a-SiO2 with a surface OH coverage of 4.1 per nm², (diethylamino)trimethylsilane adsorbed, slab cell with a surface area of 1.45 nm² by r²SCAN+rVV10 (remark: not checked against measurements; one patch of a glass that a learned potential made; the slab has a lower form) => energy of molecular adsorption, with negative values meaning bound -1.06 eV
bare Ru(0001), tetrakis(dimethylamido)zirconium adsorbed, 1.01 nm² cell by r²SCAN+rVV10 (remark: crowded by its periodic images) => energy of molecular adsorption, with negative values meaning bound -4.11 eV